crystal; symmetry; functional; remark; result
AlP(110)/MgBr2(0001) stack; -; r2SCAN+rVV10; -; "work of separation 0.164 J/m²; shortest distance across 3.61 Å; interface dipole 0.126 eV"
SrTiO3(110) covered by YNiSb(110); -; r2SCAN+rVV10 with HSE06 band edges; -; "valence offset (film less substrate) 3.15 eV; conduction offset (film less substrate) 0.213 eV"
BaMg2O3; P-3m1; DD-r2SCANH with spin-orbit coupling; -; excess of the least direct gap over the band gap by DD-r2SCANH 0.37 eV
Hf(0001) contact to WS2(0001); -; r2SCAN+rVV10 with HSE06 band edges; this method failed a lab check: a barrier's change between two metals on one substrate; "electron barrier 0.662 eV; hole barrier 0.842 eV"